Computed values

SiHCl₂(ads) on Si-terminated TiSi₂(111), C54 phase / RPBE//rev-vdW-DF2 (remark: the same calculation in rev-vdW-DF2 missed its lab check) / formation energy (against HCl(g), SiH4(g) and H2(g)): -1.38 eV
CH₂NCH adsorbed on Si-terminated t-MoSi₂(112) / RPBE//rev-vdW-DF2 (remark: the same calculation in rev-vdW-DF2 missed its lab check) / formation energy (against CH4(g), NH3(g) and H2(g)): 3.36 eV
Co(cyclo[C(CHCH3)CHCHCHCH])(EtCp) adsorbed on Co(0001) / optB88-vdW//rev-vdW-DF2 (remark: the same calculation in rev-vdW-DF2 missed its lab check) / formation energy (against Co(s), CH4(g) and H2(g)): 12.68 eV
CFCO adsorbed on the Cu(111) surface / RPBE//rev-vdW-DF2 (remark: the same calculation in rev-vdW-DF2 missed its lab check) / formation energy (against H2O(g), CH4(g), HF(g) and H2(g)): 6.04 eV